DFT results

La4AgZn3 [P4/mmm, #123] by r²SCAN -> free-carrier plasma energy without interband screening 3.62 eV, minimum unscreened ħω_p over polarizations 2.50 eV, lowest plasmon excitation energy 11.58 eV, plasmonic quality factor −ε1/ε2 at 633 nm 0.28, total solar absorptance of an opaque surface 37 %, fraction of daylight transmitted by a 10-nm-thick film 24 %
Pt4CuZnAl2 [R-3m, #166] by r²SCAN -> free-carrier plasma energy without interband screening 7.31 eV, minimum unscreened ħω_p over polarizations 6.89 eV, lowest plasmon excitation energy 19.79 eV, plasmonic quality factor −ε1/ε2 at 633 nm 0.56, total solar absorptance of an opaque surface 31 %, fraction of daylight transmitted by a 10-nm-thick film 39 %
MgRu5Ga6 [Immm, #71] by r²SCAN -> free-carrier plasma energy without interband screening 3.77 eV, minimum unscreened ħω_p over polarizations 2.96 eV, lowest plasmon excitation energy 19.56 eV, total solar absorptance of an opaque surface 47 %, fraction of daylight transmitted by a 10-nm-thick film 27 %, width of the photon-energy range with hyperbolic dispersion 0.00 eV
CaZrIr4Si4 [P4/mmm, #123] by r²SCAN -> free-carrier plasma energy without interband screening 3.39 eV, lowest plasmon excitation energy 21.13 eV, total solar absorptance of an opaque surface 48 %, fraction of daylight transmitted by a 10-nm-thick film 29 %, width of the photon-energy range with hyperbolic dispersion 0.00 eV, mean imaginary dielectric constant ε₂ due to interband transitions at wavelengths of 800 to 2500 nm 30
Mg2AgAl3 [R-3m, #166] by r²SCAN -> free-carrier plasma energy without interband screening 7.03 eV, minimum unscreened ħω_p over polarizations 5.50 eV, lowest plasmon excitation energy 13.33 eV, plasmonic quality factor −ε1/ε2 at 633 nm 0.91, total solar absorptance of an opaque surface 20 %, fraction of daylight transmitted by a 10-nm-thick film 15 %
SrLa3Zn4 [P4/mmm, #123] by r²SCAN -> free-carrier plasma energy without interband screening 3.63 eV, minimum unscreened ħω_p over polarizations 3.54 eV, lowest plasmon excitation energy 11.54 eV, plasmonic quality factor −ε1/ε2 at 633 nm 0.25, total solar absorptance of an opaque surface 37 %, fraction of daylight transmitted by a 10-nm-thick film 23 %
SrMg3Si3 [Cmcm, #63] by r²SCAN -> free-carrier plasma energy without interband screening 2.45 eV, minimum unscreened ħω_p over polarizations 0.80 eV, lowest plasmon excitation energy 13.30 eV, total solar absorptance of an opaque surface 57 %, fraction of daylight transmitted by a 10-nm-thick film 30 %, width of the photon-energy range with hyperbolic dispersion 0.17 eV
antiperovskite Nd3SnN [Pm-3m] by r²SCAN+rVV10 -> free-carrier plasma energy without interband screening 4.15 eV, lowest plasmon excitation energy 6.56 eV, total solar absorptance of an opaque surface 50 %, fraction of daylight transmitted by a 10-nm-thick film 33 %, mean imaginary dielectric constant ε₂ due to interband transitions at wavelengths of 800 to 2500 nm 15